| Crystal | Symmetry | System | Method | Remark | Result |
|---|---|---|---|---|---|
| purple plague (Al2Au) | - | gold-site gallium (Ga_Au), 12.5% Ga substitution | DFT (PBEsol) | - | density of states within about 0.4 eV of the Fermi level 0.260 states/eV per atom |
| Ni2RhFe | #123 | - | DFT (r2SCAN) | - | density of states within about 0.4 eV of the Fermi level 0.611 states/eV per atom; spin polarisation near the Fermi level -31.66 %; largest spin moment on one atom 3.280 μB |
| beta-PbLi | #221 | neutral lead on the lithium site (Pb_Li), periodic cell with 32 atoms | hybrid DFT (HSE06) | - | density of states within about 0.4 eV of the Fermi level 0.302 states/eV per atom |
| Nb2CN | #187 | nitrogen-site oxygen (O_N) (site 2 of 2), 1/12 substitution | hybrid DFT (HSE06) | - | density of states within about 0.4 eV of the Fermi level 0.336 states/eV per atom |
| cubic perovskite BaMoO3 | Pm-3m | Si substituting for Mo, 1 in 8 | rev-vdW-DF2 | - | density of states within about 0.4 eV of the Fermi level 0.376 states/eV per atom |
| Mg3Pt4Zn | C2/m | - | hybrid DFT (HSE06) | - | density of states within about 0.4 eV of the Fermi level 0.196 states/eV per atom |
| NbZr3Si4C8 | #6 | neutral silicon vacancy (V_Si) (site 4 of 4), periodic cell with 32 atoms | DFT (PBEsol) | doubtful: the average over energy may be far from the value at the Fermi level itself, and can even change the other way | density of states within about 0.4 eV of the Fermi level 0.238 states/eV per atom |
| face-centered cubic Ir | - | cobalt at a substitutional site (Co_Ir), 6.25% Co substitution | optB88-vdW | doubtful: the k-mesh, or the interpolation on it, may be too coarse | density of states within about 0.4 eV of the Fermi level 0.992 states/eV per atom |
| La2Rh4InSn3 | P-4m2 | neutral Rh vacancy (site 3 of 3), 30-atom cell | DFT (r2SCAN) | - | density of states within about 0.4 eV of the Fermi level 0.669 states/eV per atom |
| Sc9Al3N2 | P-3m1 | Fe substituting for Al (site 2 of 2), 1 in 6 | DFT (PBEsol) | - | density of states within about 0.4 eV of the Fermi level 0.794 states/eV per atom; spin polarisation near the Fermi level -8.93 %; net spin moment of the cell 1.721 μB; largest spin moment on one atom 2.582 μB |
| Ni5Ru2Ge2Si2 | #156 | nickel-site cobalt (Co_Ni) (next to 1 Ge, 3 Ni, 6 Ru and 4 Si), 1/15 substitution | DFT (r2SCAN) | - | density of states within about 0.4 eV of the Fermi level 0.607 states/eV per atom |
| Al3Zn | #12 | zinc-site indium (In_Zn), 1/9 substitution | hybrid DFT (HSE06) | - | density of states within about 0.4 eV of the Fermi level 0.332 states/eV per atom |